Calculated properties

| compound | theory | shortest bond from adsorbate Mo to surface Mo [Å] |
|---|---|---|
| atomic Mo adsorbed on Mo(110) | rev-vdW-DF2 | 2.39 |